First-principles data

DFT-HSE06 run on M-type gadolinium tantalate(0 1 0) in C2/c, 11.0 Å thick film finished: electron affinity = 2.70 eV
DFT-r2SCAN run on PdIn in P213, (001) surface, 10.4 Å film finished: surface energy = 0.96 J/m²
r2SCAN+SOC run on HfZrAsP(11-20) in P-3m1, 9.2 Å thick film finished: theoretical band gap = 0.00 eV
DFT-PBEsol run on Ca5AuZn4 in P4/mmm finished: volume = 23.4 Å³ per atom
DFT-HSE06 run on RhBiSe(0 0 1) in P213, 6.3 Å thick film finished: theoretical smallest direct gap = 0.323 eV
DFT-PBEsol run on WPd5Cu4(1 1 0) in P4/mmm, 3.9 Å thick film finished: theoretical band gap = 0.00 eV
DFT (LDA) run on Cs2CdSnCl6 in Fm-3m, Br on the Cl site (Br(Cl)), substituted fraction x = 1/18 (remark: doubtful: it includes the strain energy of another functional's geometry) finished: substitution energy = 0.22 eV
DFT-PBEsol run on MnFe2Al3 in P4/mmm finished: lowest optical phonon at the zone centre (negative if imaginary) = 173.4 cm⁻¹